Computed values

[r²SCAN+U] monoclinic VAlGa2O6 (space group C2/c): mean atoms-in-molecules (AIM) charge on Ga = 1.95 e, mean atoms-in-molecules (AIM) charge on Al = 2.60 e, mean atoms-in-molecules (AIM) charge on V = 1.95 e, mean atoms-in-molecules (AIM) charge on O = -1.41 e
[r²SCAN+rVV10] monoclinic C18H12Br2S4 (space group P21/c): mean atoms-in-molecules (AIM) charge on C = -0.09 e, mean atoms-in-molecules (AIM) charge on H = 0.06 e, mean atoms-in-molecules (AIM) charge on S = 0.27 e, mean atoms-in-molecules (AIM) charge on Br = -0.03 e
[r2SCAN] cubic RhYBa2O6 (space group Fm-3m): mean atoms-in-molecules (AIM) charge on Ba = 1.58 e, mean atoms-in-molecules (AIM) charge on Y = 2.17 e, mean atoms-in-molecules (AIM) charge on Rh = 1.85 e, mean atoms-in-molecules (AIM) charge on O = -1.20 e
[r2SCAN] rhombohedral PbZnS2O8 (space group R-3): mean atoms-in-molecules (AIM) charge on Pb = 1.59 e, mean atoms-in-molecules (AIM) charge on Zn = 1.51 e, mean atoms-in-molecules (AIM) charge on S = 4.06 e, mean atoms-in-molecules (AIM) charge on O = -1.40 e
[r2SCAN] cubic IrCoZrHf (space group F-43m): mean atoms-in-molecules (AIM) charge on Hf = 1.59 e, mean atoms-in-molecules (AIM) charge on Zr = 1.60 e, mean atoms-in-molecules (AIM) charge on Co = -0.75 e, mean atoms-in-molecules (AIM) charge on Ir = -2.44 e
[r2SCAN] cubic GaAuCuTi (space group F-43m): mean atoms-in-molecules (AIM) charge on Ti = 1.40 e, mean atoms-in-molecules (AIM) charge on Cu = 0.01 e, mean atoms-in-molecules (AIM) charge on Au = -1.18 e, mean atoms-in-molecules (AIM) charge on Ga = -0.23 e
[r²SCAN+rVV10] RbAgS4 (space group P212121): mean atoms-in-molecules (AIM) charge on Rb = 0.84 e, mean atoms-in-molecules (AIM) charge on Ag = 0.38 e, mean atoms-in-molecules (AIM) charge on S = -0.30 e
[r²SCAN+U] CsFePuCl6 (space group C2): mean atoms-in-molecules (AIM) charge on Cs = 0.91 e, mean atoms-in-molecules (AIM) charge on Fe = 1.38 e, mean atoms-in-molecules (AIM) charge on Pu = 2.07 e, mean atoms-in-molecules (AIM) charge on Cl = -0.73 e
[r2SCAN] monoclinic Sn3PdCa2 (space group Cm): mean atoms-in-molecules (AIM) charge on Ca = 1.37 e, mean atoms-in-molecules (AIM) charge on Pd = -1.09 e, mean atoms-in-molecules (AIM) charge on Sn = -0.55 e
[r²SCAN+rVV10] hexagonal BiPdLa (space group P63mc): mean atoms-in-molecules (AIM) charge on La = 1.53 e, mean atoms-in-molecules (AIM) charge on Pd = -0.83 e, mean atoms-in-molecules (AIM) charge on Bi = -0.70 e
[r2SCAN] trigonal Pd2YBaP2 (space group P-3m1): mean atoms-in-molecules (AIM) charge on Ba = 1.31 e, mean atoms-in-molecules (AIM) charge on Y = 1.87 e, mean atoms-in-molecules (AIM) charge on Pd = -0.58 e, mean atoms-in-molecules (AIM) charge on P = -1.00 e
[r²SCAN+rVV10] triclinic C6H8Cu2I2N2 (space group P-1): mean atoms-in-molecules (AIM) charge on N = -1.22 e, mean atoms-in-molecules (AIM) charge on H = 0.15 e, mean atoms-in-molecules (AIM) charge on Cu = 0.43 e, mean atoms-in-molecules (AIM) charge on C = 0.22 e, mean atoms-in-molecules (AIM) charge on I = -0.46 e